an O vacancy in amorphous InGaZnO4 (cooled at 270 K/ps), 32 sampled sites that can trap electrons, Fermi level at the conduction band minimum | HISS (remark: a learned potential made the glass; not checked against measurements) | site fraction with stable q = 0 69 % | site fraction with stable q = +2 31 %
O-site vacancy in the amorphous phase of Ga2O3, 32 sampled electron trap sites, E_F at the CBM | r2SCAN meta-GGA (remark: a learned potential made the glass; not checked against measurements) | site fraction with stable q = 0 78 % | site fraction with stable q = +2 22 %
an O vacancy holding two H in amorphous Ga-Zn oxide (Ga:Zn = 2:1), 8 sampled sites that can trap electrons, Fermi level at the conduction band minimum | HISS (remark: a learned potential made the glass; not checked against measurements) | site fraction with stable q = 0 100 %
oxygen vacancy in amorphous indium–gallium oxide (In:Ga atomic ratio 1:5), 32 sampled electron trap sites, E_F at the CBM | DD-PBE0 (remark: a learned potential made the glass; not checked against measurements) | site fraction with stable q = 0 100 %
two H sitting in one O vacancy of amorphous In-Ga-Zn oxide having In:Ga:Zn = 1:1:2, 8 sampled electron trap sites, E_F at the CBM | DD-PBE0 (remark: a learned potential made the glass; not checked against measurements) | site fraction with stable q = 0 62 % | site fraction with stable q = +2 38 %
an O vacancy in amorphous In-Ga oxide (In:Ga = 1:2), 32 sampled sites that can trap electrons, Fermi level at the conduction band minimum | HISS (remark: a learned potential made the glass; not checked against measurements) | site fraction with stable q = 0 78 % | site fraction with stable q = +2 22 %
two H sitting in one O vacancy of amorphous In-Ga-Zn oxide having In:Ga:Zn = 1:3:2, 8 sampled electron trap sites, E_F at the CBM | DD-PBE0 (remark: a learned potential made the glass; not checked against measurements) | site fraction with stable q = 0 62 % | site fraction with stable q = +2 38 %
oxygen vacancy in amorphous gallium–zinc oxide (Ga:Zn atomic ratio 1:1), 32 sampled electron trap sites, E_F at the CBM | HSE06 hybrid DFT (remark: a learned potential made the glass; not checked against measurements) | site fraction with stable q = 0 84 % | site fraction with stable q = +2 16 %
oxygen vacancy in amorphous gallium–zinc oxide (Ga:Zn atomic ratio 5:1), 32 sampled electron trap sites, E_F at the CBM | HSE06 hybrid DFT (remark: a learned potential made the glass; not checked against measurements) | site fraction with stable q = 0 94 % | site fraction with stable q = +2 6 %